Calculated properties

Within v2-sregTM, Co2PtSiGe [Amm2, No. 38] (pressure: 4 GPa) is found to have a magnetization M of 0.00 μB per atom.
Fe2As2N3Br3 [P1, No. 1] was studied in PBEsol+SOC, where its magnetization M equals 0.00 μB per atom.
Within rVV10+SOC, WIr2Co [Amm2, No. 38] is found to have a magnetization M of 0.15 μB per atom.
Within LAK, LaNiO2 [P4/mmm, No. 123] (pressure: 10 GPa) is found to have a magnetization M of 0.24 μB per atom.
TiBi2FeO6 [R-3, No. 148] was studied in DFT-PBEsol, where its magnetization M equals 0.40 μB per atom.
Within r2SCAN-L, Co2PtPd [P4/mmm] (spins alternating (100) planes) is found to have a magnetization M of 0.00 μB per atom.
La2FeAlSe6 [Fm-3m] was studied in AM05, where its magnetization M equals 0.32 μB per atom.
Within LAK, wurtzite MnTe [P63mc] (+2% biaxial strain in the (10-10) plane, other dimensions held) (remark: not the ground state) is found to have a magnetization M of 2.50 μB per atom.
ZnCoC4N4Se4 [I-4, No. 82] was studied in DFT-PBEsol, where its magnetization M equals 0.21 μB per atom.
Within DFT-PBEsol, Fe2Pd8Ir [C2/m] is found to have a magnetization M of 0.77 μB per atom.
Within DFT-HSE06, BaTi2GaO6 [Cm, No. 8] is found to have a magnetization M of 0.10 μB per atom.
Within TM, HfMn3Ga8 [P3m1, No. 156] (pressure: 3 GPa) is found to have a magnetization M of 0.85 μB per atom.
Within DFT-PBEsol, InCuFe2S4 [I-42m, No. 121] (+0.75% equibiaxial strain in (001)) is found to have a magnetization M of 0.00 μB per atom.
Within DFT-r2SCAN, Cu2Cr3SbS8 [R-3m, No. 166] is found to have a magnetization M of 0.62 μB per atom.
Within DFT (LDA), CoRu5Sn6 [C2/m, No. 12] (+2.4% equibiaxial strain in (001)) is found to have a magnetization M of 0.07 μB per atom.
InCr4NiSe8 [F-43m, No. 216] (ε_[001] = +2.25%, uniaxial) was studied in BEEF-vdW (remark: doubtful), where its magnetization M equals 0.78 μB per atom.
TiIrCo4 [F-43m, No. 216] (ε_[001] = +2.4%, uniaxial) was studied in DFT-PBEsol, where its magnetization M equals 0.99 μB per atom.
Ag2RuBr6 [R-3, No. 148] was studied in revTPSS, where its magnetization M equals 0.22 μB per atom.
RbTmO2 [R-3m, No. 166] was studied in DFT-HSE06, where its magnetization M equals 0.50 μB per atom.
Within DFT-PBEsol, CrPt6Cu [P4/mmm] (P4/mmm order with 67% unlike pairs) (remark: doubtful) is found to have a magnetization M of 0.27 μB per atom.
Within DFT (LDA), CoNi2Li [P4/mmm, No. 123] is found to have a magnetization M of 0.61 μB per atom.
Within MS-B86bl, Mg2GdNi9 [R-3m, No. 166] (remark: doubtful) is found to have a magnetization M of 0.83 μB per atom.
Within DFT-r2SCAN, TiNbCu4Al2 [P4/mmm, No. 123] (remark: doubtful) is found to have a magnetization M of 0.16 μB per atom.
Within WC, CuCr5Se8 [F-43m, No. 216] is found to have a magnetization M of 1.07 μB per atom.
Within DFT-r2SCAN, MnNiGe [P6_3/mmc, No. 194] (FM configuration) is found to have a magnetization M of 1.28 μB per atom.
Within WC, BaFeO2H [P4/mmm, No. 123] is found to have a magnetization M of 0.60 μB per atom.
BaIrPtO6 [P312] (+1% biaxial strain in the (0001) plane, other dimensions held) was studied in DFT (LDA), where its magnetization M equals 0.10 μB per atom.
Within DFT (LDA), γ′-AlCo3 is found to have a magnetization M of 0.92 μB per atom.
Within DFT-r2SCAN, HfTaCoSi2 [I-4m2] is found to have a magnetization M of 0.40 μB per atom.
Within WC, TaCrIr6 [P4/mmm, No. 123] is found to have a magnetization M of 0.16 μB per atom.
Ba2PtNiSb2 [P-6m2, No. 187] was studied in DFT-r2SCAN, where its magnetization M equals 0.09 μB per atom.
MnIrCuZn [F-43m, No. 216] was studied in DFT-PBEsol (remark: not the ground state), where its magnetization M equals 0.95 μB per atom.